Simulation summary

Compound, Case, Functional, Remark, Result
amorphous phase of InGaZnO₄ (270 K/ps quench), "Ga atom (bonded to 4 O; 3.60 Å from the defect) at interstitial H (charge +1; as a hydroxyl; nearest metals Ga at 2.4 Å, In at 2.6 Å, In at 2.8 Å, Zn at 2.9 Å and Ga at 3.1 Å)", LAK on r2SCAN geometries, such values missed their lab check; a learned potential made the glass, quadrupole coupling C_Q of ⁷¹Ga -13.9 MHz
amorphous Ga₂O₃ (a-Ga₂O₃), "Ga atom (bonded to 4 O and 1 H; to 5 O without the defect; 1.92 Å from the defect) at an O vacancy holding two H (charge +2; as one H on metal and a hydroxyl; the missing O was bonded to 3 Ga; nearest metals Ga at 1.8 Å, Ga at 1.9 Å, Ga at 2.2 Å, Ga at 2.8 Å and Ga at 2.9 Å)", r2SCAN meta-GGA, such values missed their lab check; a learned potential made the glass, quadrupole coupling C_Q of ⁷¹Ga 8.3 MHz; field-gradient asymmetry η 0.20
amorphous Ga-Zn oxide (Ga:Zn = 5:1), "Ga atom (bonded to 4 O at 1.81 to 1.84 Å), defect-free, quenched sample 1", LAK on r2SCAN geometries, such values missed their lab check; a learned potential made the glass, quadrupole coupling C_Q of ⁷¹Ga -8.0 MHz
amorphous InGaO_x (In/Ga = 3/1), "Ga atom (bonded to 5 O; 3.79 Å from the defect) at an O vacancy (charge +2; the missing O was bonded to 2 In and 1 Ga; nearest metals In at 2.1 Å, Ga at 2.4 Å, In at 2.8 Å, In at 3.1 Å and In at 3.5 Å)", LAK on r2SCAN geometries, such values missed their lab check; a learned potential made the glass; includes a lasting rearrangement of the glass, quadrupole coupling C_Q of ⁷¹Ga 13.3 MHz